DFT results

Compound; Symmetry; Case; Functional; Ionisation energy [eV]
In2ZrI6; R-3; sheet, 2 layers; LDA; 5.63
ordered Cd0.8Zn0.2S0.8Te0.2; R3m; (11-20) face, t_film = 4.1 Å; r2SCAN; 6.11
KMnF4; P21/c; (010) surface, 7.7 Å film; PBEsol; 5.23
GeSi5; Pmn21; (010) surface, 11.6 Å film, hydrogen-capped; r2SCAN; 4.82